{"compound": "BiInPd2Ti2", "space_group": "I-42d", "system": "(001) facet, a half-occupied layer of Pd termination above Ti2InBi", "method": "r²SCAN", "work function Φ [eV]": 3.88}
{"compound": "cubic Sc2O3", "space_group": "Ia-3", "method": "r²SCAN", "Sc–O nearest-neighbor distance [Å]": 2.08}